Simulation summary

Q: What does SG4 give for the (110) surface of Pd2AuSn4 (C2/m) (7.5 Å film) (remark: doubtful: it includes the strain energy of another functional's geometry)?
A: The surface energy γ is 0.8 J/m2.

Task: estimate the BLYP result for the (10-10) surface of MgAu2AgAl2 (P-3m1) (7.8 Å film) (remark: doubtful: it includes the strain energy of another functional's geometry).
Answer: surface energy γ 0.6 J/m2

Q: What does DFT-PBEsol give for the trigonal Co2Ru3 (10-10) surface (P-3m1, no. 164) (4.6 Å film)?
A: The surface energy γ is 2.9 J/m2.

Task: estimate the r2SCAN+SOC result for the trigonal IrRu2Sc3 (10-10) surface (P-3m1, no. 164) (3.9 Å film) (remark: doubtful: it includes the strain energy of another functional's geometry).
Answer: surface energy γ 2.0 J/m2